First-principles data

When La7Ru2Ge2 (Imm2) is calculated with DFT-r2SCAN, the unscreened plasma energy of free electrons is 1.60 eV, the least unscreened plasma energy over polarisations is 1.00 eV, the lowest plasmon is 11.19 eV, the sunlight absorbed by an opaque piece is 44 %, the daylight through a 10 nm film is 19 % and the width of hyperbolic range is 0.00 eV. When tetragonal Sc5NiRh4 (P4/mmm) is calculated with DFT-r2SCAN (remark: metallic, and in good metals electrons carry most of the heat), the bulk over shear modulus is 2.63, the longitudinal sound speed is 5.52 km/s, the transverse sound speed is 2.77 km/s, the mean sound speed is 3.11 km/s, the Debye temperature is 365 K and the minimum lattice thermal conductivity is 0.95 W/(m K). We ran r²SCAN+rVV10 shifted to the HSE06 gap on orthorhombic ZnBeTe2 (Pna2_1) and found that its onset of direct absorption at 1 per μm is 3.42 eV, its theoretical onset above band gap is 0.66 eV, its onset of direct absorption at 10 per μm is 3.86 eV, its direct absorption at 589 nm is 0.00 per μm and its efficiency of an ideal solar cell 0.5 μm thick by direct absorption is 1.5 %. When tetragonal Sr2Pd4Ga3Sn (P-4m2) is calculated with DFT-r2SCAN, the electrons per atom (filled shells, Pd 4d) is 9.4, the band centre from the Fermi level (filled shells, Pd 4d) is -3.32 eV, the electrons per atom (filled shells, Ga 4s) is 1.4, the band centre from the Fermi level (filled shells, Ga 4s) is -6.37 eV, the electrons per atom (filled shells, Ga 4p) is 2.3 and the band centre from the Fermi level (filled shells, Ga 4p) is -2.65 eV.